Relaxed structures from a DFT study of dicobalt hexacarbonyl tert-butylacetylene adsorbed on hydroxylated hexagonal La2O3(0001), with 10.0 OH per nm²

They can include metastable forms and reference structures, such as a clean host or a free molecule. Learned potentials proposed many of the starting structures, and made any amorphous part.

A slab (C12Co2H22La36O66), relaxed in r2SCAN+rVV10 with the first 45 atoms held:
138
Lattice="11.7859 0 0 -5.893 10.2069 0 0 0 36" pbc="T T F"
O 1.963 1.134 5
O 5.891 1.134 5
O 9.82 1.134 5
O -0.001 4.536 5
O 3.927 4.536 5
O 7.856 4.536 5
O -1.966 7.938 5
O 1.963 7.938 5
O 5.891 7.938 5
La -0.001 2.267 5.603
La 3.928 2.267 5.603
La 7.856 2.267 5.603
La -1.965 5.67 5.603
La 1.963 5.67 5.603
La 5.892 5.67 5.603
La -3.93 9.072 5.603
La -0.001 9.072 5.603
La 3.928 9.072 5.603
O 3.926 0 7.106
O 7.855 0 7.106
O 11.784 0 7.106
O 1.962 3.402 7.106
O 5.891 3.402 7.106
O 9.82 3.402 7.106
O -0.002 6.805 7.106
O 3.926 6.805 7.106
O 7.855 6.805 7.106
La 1.96 1.131 8.585
La 5.888 1.131 8.585
La 9.817 1.131 8.585
La -0.005 4.533 8.585
La 3.924 4.533 8.585
La 7.853 4.533 8.585
La -1.969 7.936 8.585
La 1.96 7.936 8.585
La 5.888 7.936 8.585
O -0.004 2.265 9.241
O 3.924 2.265 9.241
O 7.853 2.265 9.241
O -1.968 5.668 9.241
O 1.96 5.668 9.241
O 5.889 5.668 9.241
O -3.933 9.07 9.241
O -0.004 9.07 9.241
O 3.924 9.07 9.241
O 5.883 7.912 10.931
O 5.87 1.06 11.023
O 1.917 1.161 11.015
O 9.867 1.178 11.015
O 3.97 4.552 11.09
O 7.762 4.556 11.063
O -1.889 7.892 11.132
O 1.94 7.922 11.149
O 0.009 4.578 11.501
La 3.897 2.232 11.702
La 7.857 2.226 11.715
La 5.876 5.768 11.732
La -3.969 9.071 11.697
La 0.014 9.092 11.691
La 4.017 9.12 11.731
La -0.005 2.194 11.767
La -2.106 5.646 11.75
La 2.098 5.673 11.809
O 6.084 9.8 13.133
O 5.845 2.754 13.248
O -4.036 7.085 13.236
O 4.038 7.272 13.246
O 9.233 3.355 13.335
O 3.592 0.1 13.431
O 8.135 0.289 13.418
O 2.418 3.223 13.356
H 5.841 3.635 13.708
O -1.636 5.979 14.12
O 0.046 8.713 14.08
O -0.164 2.187 14.218
O 5.791 5.184 14.248
O 1.761 5.86 14.236
La 1.877 1.246 14.712
La -0.048 4.453 14.674
La 5.91 7.766 14.707
La 8.053 4.765 14.828
La -2.13 8.104 14.773
La 2.209 8.092 14.841
La 5.872 0.81 14.869
La 9.539 1.448 14.998
La 3.663 4.581 15.028
O 4.378 9.421 15.566
O 4.023 2.159 15.785
O 7.288 2.634 15.789
O -4.159 9.355 15.831
O -1.884 3.707 16.165
O 3.943 6.733 16.199
O 1.563 3.468 16.271
O -3.809 6.688 16.273
O 1.816 10.119 16.284
H 4.211 9.302 16.508
O 0.388 7.404 16.649
O -1.107 9.482 16.589
H 3.99 2.318 16.737
H 7.469 2.506 16.728
H -4.12 8.992 16.72
H -0.139 8.259 16.815
H -1.751 3.776 17.119
H 3.907 6.546 17.143
H -3.796 6.645 17.235
H 1.593 10.107 17.219
H -1.611 9.817 17.335
O -0.403 1.19 17.404
C 1.953 3.757 17.495
H 0.513 6.978 17.505
O 3.103 4.224 17.64
H -0.728 5.503 17.571
C 0.041 2.066 18.026
C -0.362 4.971 18.438
O 8.605 2.119 18.741
H 2.147 6.967 18.677
Co 0.674 3.432 18.886
C 9.306 2.929 19.181
H -0.194 7.868 19.365
C 0.272 5.193 19.601
H 2.93 5.743 19.673
O -3.418 6.358 19.685
C 2.285 6.62 19.706
C -2.644 5.517 19.846
Co -1.492 4.203 19.872
C 1.814 2.866 20.116
H 2.786 7.416 20.263
C 0.942 6.292 20.381
C 0.047 7.539 20.381
O 2.604 2.504 20.864
H -0.891 7.344 20.901
H 0.555 8.361 20.891
C -1.181 3.658 21.532
C 1.215 5.88 21.828
H 1.808 4.966 21.874
H 1.767 6.67 22.341
H 0.284 5.714 22.368
O -0.988 3.271 22.592

A slab (C12Co2H22La36O66), relaxed in r2SCAN+rVV10 with the first 45 atoms held:
138
Lattice="11.7859 0 0 -5.893 10.2069 0 0 0 36" pbc="T T F"
O 1.963 1.134 5
O 5.891 1.134 5
O 9.82 1.134 5
O -0.001 4.536 5
O 3.927 4.536 5
O 7.856 4.536 5
O -1.966 7.938 5
O 1.963 7.938 5
O 5.891 7.938 5
La -0.001 2.267 5.603
La 3.928 2.267 5.603
La 7.856 2.267 5.603
La -1.965 5.67 5.603
La 1.963 5.67 5.603
La 5.892 5.67 5.603
La -3.93 9.072 5.603
La -0.001 9.072 5.603
La 3.928 9.072 5.603
O 3.926 0 7.106
O 7.855 0 7.106
O 11.784 0 7.106
O 1.962 3.402 7.106
O 5.891 3.402 7.106
O 9.82 3.402 7.106
O -0.002 6.805 7.106
O 3.926 6.805 7.106
O 7.855 6.805 7.106
La 1.96 1.131 8.585
La 5.888 1.131 8.585
La 9.817 1.131 8.585
La -0.005 4.533 8.585
La 3.924 4.533 8.585
La 7.853 4.533 8.585
La -1.969 7.936 8.585
La 1.96 7.936 8.585
La 5.888 7.936 8.585
O -0.004 2.265 9.241
O 3.924 2.265 9.241
O 7.853 2.265 9.241
O -1.968 5.668 9.241
O 1.96 5.668 9.241
O 5.889 5.668 9.241
O -3.933 9.07 9.241
O -0.004 9.07 9.241
O 3.924 9.07 9.241
O 5.877 1.04 11.033
O 1.894 1.165 11.036
O 9.887 1.171 11.042
O 5.884 7.928 10.961
O 3.966 4.576 11.088
O 7.778 4.582 11.066
O -1.905 7.887 11.132
O 1.937 7.907 11.133
O 0.011 4.555 11.258
La 3.895 2.227 11.663
La 7.869 2.235 11.676
La -2.053 5.618 11.739
La 5.88 5.773 11.719
La -3.971 9.087 11.74
La 0.007 9.065 11.668
La -0.01 2.235 11.821
La 2.045 5.647 11.764
La 3.996 9.11 11.759
O 5.849 2.846 13.149
O 6.019 9.877 13.176
O 2.499 3.203 13.33
O 9.238 3.302 13.287
O -4.017 7.171 13.315
O 4.024 7.277 13.32
O 3.669 0.176 13.442
O 8.078 0.318 13.423
H 5.876 3.708 13.647
O -1.641 5.893 14.09
O 0.047 8.714 14.069
O 5.847 5.216 14.218
O 1.737 5.825 14.166
O -0.076 2.352 14.364
La 5.899 0.856 14.621
La 5.904 7.798 14.728
La 1.953 1.332 14.754
La 8.068 4.734 14.795
La 9.628 1.465 14.897
La 3.692 4.583 14.879
La -2.035 7.991 14.886
La 2.091 7.965 14.97
La -0.015 4.628 15.171
O 7.332 2.547 15.621
O 4.213 9.364 15.616
O 4.17 2.22 15.709
O -4.086 9.403 15.874
O 3.918 6.591 16.242
O -1.963 3.701 16.333
O 7.933 6.671 16.265
O -0.021 6.917 16.259
O 1.843 3.562 16.366
H 7.56 2.317 16.533
H 4.245 9.322 16.578
O 1.416 9.904 16.592
H 4.314 2.292 16.659
H -4.135 9.002 16.748
O -1.145 9.633 16.751
H -0.197 9.513 17.021
H 9.616 3.416 17.228
H -3.795 6.575 17.221
H 3.925 6.647 17.202
H -0.072 6.979 17.218
H 1.99 3.535 17.316
O 8.861 1.064 17.377
H -1.594 10.061 17.486
C 8.139 0.048 17.553
O 5.582 2.125 18.42
O 5.164 8.919 18.731
O 1.763 6.34 18.813
C 1.934 7.481 18.873
C 4.036 9.054 18.963
C 5.844 1.244 19.126
H 8.599 2.541 19.234
Co 2.343 9.172 19.18
O -1.226 7.739 19.38
C -0.632 8.673 19.703
H 10.622 1.195 19.964
Co 0.276 10.102 20.191
C 8.443 2.735 20.296
H 7.4 3.016 20.451
C 8.093 0.263 20.622
H 9.07 3.577 20.601
C 10.317 1.254 21.009
C 1.877 9.239 21.041
C 8.803 1.495 21.114
H 10.606 0.328 21.511
H -0.934 2.083 21.48
C 5.332 0.353 21.664
H 1.889 8.613 21.919
O 4.757 0.632 22.616
C 8.428 1.723 22.585
H 7.355 1.888 22.694
H 8.946 2.606 22.968
H 8.71 0.865 23.199

A slab (C12Co2H22La36O66), relaxed in r2SCAN+rVV10 with the first 45 atoms held:
138
Lattice="11.7859 0 0 -5.893 10.2069 0 0 0 36" pbc="T T F"
O 1.963 1.134 5
O 5.891 1.134 5
O 9.82 1.134 5
O -0.001 4.536 5
O 3.927 4.536 5
O 7.856 4.536 5
O -1.966 7.938 5
O 1.963 7.938 5
O 5.891 7.938 5
La -0.001 2.267 5.603
La 3.928 2.267 5.603
La 7.856 2.267 5.603
La -1.965 5.67 5.603
La 1.963 5.67 5.603
La 5.892 5.67 5.603
La -3.93 9.072 5.603
La -0.001 9.072 5.603
La 3.928 9.072 5.603
O 3.926 0 7.106
O 7.855 0 7.106
O 11.784 0 7.106
O 1.962 3.402 7.106
O 5.891 3.402 7.106
O 9.82 3.402 7.106
O -0.002 6.805 7.106
O 3.926 6.805 7.106
O 7.855 6.805 7.106
La 1.96 1.131 8.585
La 5.888 1.131 8.585
La 9.817 1.131 8.585
La -0.005 4.533 8.585
La 3.924 4.533 8.585
La 7.853 4.533 8.585
La -1.969 7.936 8.585
La 1.96 7.936 8.585
La 5.888 7.936 8.585
O -0.004 2.265 9.241
O 3.924 2.265 9.241
O 7.853 2.265 9.241
O -1.968 5.668 9.241
O 1.96 5.668 9.241
O 5.889 5.668 9.241
O -3.933 9.07 9.241
O -0.004 9.07 9.241
O 3.924 9.07 9.241
O 5.88 1.052 11.01
O 1.891 1.152 11.037
O 9.892 1.184 11.048
O 5.884 7.934 10.962
O 3.97 4.566 11.113
O 7.78 4.576 11.078
O -1.912 7.88 11.12
O 1.941 7.911 11.128
O -0.002 4.557 11.258
La 3.902 2.208 11.678
La 7.851 2.226 11.685
La 2.039 5.649 11.744
La 5.886 5.781 11.731
La -3.96 9.069 11.748
La -0.001 9.078 11.662
La 3.988 9.117 11.745
La 0.007 2.246 11.804
La -2.063 5.633 11.752
O 5.838 2.784 13.209
O 6.04 9.852 13.24
O 2.463 3.154 13.325
O 9.18 3.281 13.344
O -4.045 7.131 13.311
O 4.038 7.29 13.311
O 3.634 0.133 13.414
O 8.134 0.272 13.391
H 5.883 3.655 13.678
O 0.049 8.677 13.998
O 1.731 5.793 14.123
O -1.658 5.872 14.122
O 5.846 5.197 14.233
O -0.106 2.332 14.354
La 1.927 1.264 14.71
La 5.885 7.817 14.731
La 5.902 0.79 14.771
La 3.681 4.561 14.844
La 8.065 4.754 14.814
La 9.602 1.44 14.863
La -1.976 8.023 14.935
La 2.099 7.977 14.895
La -0.004 4.616 15.149
O 4.15 2.25 15.714
O 7.393 2.531 15.73
O 4.343 9.461 15.783
O -4.114 9.39 15.926
O 3.886 6.602 16.195
O -3.849 6.693 16.345
O 0.075 6.877 16.267
O 1.842 3.569 16.385
O -1.908 3.653 16.387
O 1.712 9.911 16.402
H 3.768 9.405 16.559
O -1.112 9.691 16.553
H 4.049 2.222 16.671
H 7.499 2.314 16.663
H -4.061 8.757 16.651
H 0.974 9.764 17.011
H -1.845 10.063 17.05
H 0.008 7.269 17.143
H 3.855 6.624 17.155
H 1.987 3.54 17.333
H 9.581 3.589 17.298
H 8.03 6.486 17.279
H 5.743 9.808 17.426
H 2.234 1.354 18.131
H 0.011 2.714 18.337
C 5.748 9.856 18.508
O 8.638 1.91 18.716
O 5.337 6.038 19.02
O 2.529 7.743 18.968
C 9.261 1.043 19.136
O -2.656 8.203 19.135
C 2.377 1.524 19.202
H 2.918 2.464 19.344
C 3.211 8.601 19.295
C 0.232 2.807 19.404
C 5.736 7.056 19.36
C -3.744 8.4 19.433
C 0.25 0.354 19.573
H 2.997 0.72 19.6
H 0.816 3.718 19.556
Co 4.289 9.928 19.802
C 1.02 1.593 19.922
H -0.707 2.918 19.948
Co 6.371 8.63 19.893
C 1.244 1.724 21.426
C 4.011 10.191 21.544
H 1.784 2.647 21.646
C 6.517 8.548 21.668
H 1.831 0.888 21.809
H 0.294 1.751 21.964
O 9.721 0.168 22.657
O 6.606 8.498 22.805
